First-principles data

Cu6Ga6Y in Immm by r2SCAN => calculated band-gap energy 0.00 eV
O48Ti19Zn10 in P2/m by HSE06 => calculated band-gap energy 4.21 eV
Ca4FeLiO16Pd10 in I-42m by HSE06 => calculated band-gap energy 0.35 eV
CsPS4 in C222_1 by HSE06 => calculated band-gap energy 3.52 eV
Gd6O12W in R-3 by HSE06 => calculated band-gap energy 4.39 eV
Nb2Se in C2/m by r2SCAN => calculated band-gap energy 0.00 eV
AlCdLiMgTe4 in I-4 by HSE06+D3 => calculated band-gap energy 2.73 eV
lead lutetium tantalate in P2_1/c by r2SCAN+rVV10 => calculated band-gap energy 3.22 eV
AlAuO5Y2 in P31m by HSE06 => calculated band-gap energy 3.78 eV
Sr2BeSb2 in I-42d by HSE06 => calculated band-gap energy 0.82 eV
Ba4Sr(O2)5 in I4/m by evGW0 => calculated band-gap energy 5.27 eV
CuPSe2 in P2_1/c by DD-RSH-CAM with spin-orbit coupling => calculated band-gap energy 1.16 eV
Br8PbRb6 in R-3 by HSE06 => calculated band-gap energy 4.93 eV
As2NbRbSi10Ti4Zr in Imm2 by r2SCAN => calculated band-gap energy 0.00 eV
AuBaLuSe3 in Cmcm by DD-r2SCANH with spin-orbit coupling => calculated band-gap energy 2.23 eV
AlNSi3 in Cc by HSE06 => calculated band-gap energy 1.20 eV